DFT results

Within B3LYP-D4/C-PCM with no outer waters, [In(C6H18N4)(H2O)2]³⁺ dissolved in water (distorted octahedral, singlet, ligand bound by 4 amine N; ligand, in any protonation state: triethylenetetramine) is found to have an O–H bond length for the most positively charged H of 0.973 angstrom, a zero-point vibrational energy (ZPVE) of 832.4 kJ/mol and a co-ordination number of the indium centre of 6.

Within B3LYP-D4/C-PCM with no outer waters, aqueous [Ce(C4H4O6)(OH)(H2O)4]⁺ (dodecahedral, singlet, ligand bound by 1 alcohol OH and 2 carboxyl O, protonated at alcohol O and coordinated alcohol O; ligand, in any protonation state: L-tartrate) is found to have an O–H bond length for the most positively charged H of 0.971 angstrom, a zero-point vibrational energy (ZPVE) of 520.2 kJ/mol and a co-ordination number of the cerium centre of 8.